First-principles data

With HSE06, we obtain for interstitial hydrogen next to a tin monovacancy in rutile tin dioxide (charge -2, spin 1/2, about C1 symmetry, nucleus: Sn with 6 O at 2.05 to 2.08 Å, 4.0 Å from the atom with the most spin) (remark: the isotropic part lacks core polarization) a principal ¹¹⁹Sn hyperfine value (smallest in size) of 18.2 MHz, a principal ¹¹⁹Sn hyperfine value (middle in size) of 19.1 MHz and a principal ¹¹⁹Sn hyperfine value (largest in size) of 19.5 MHz.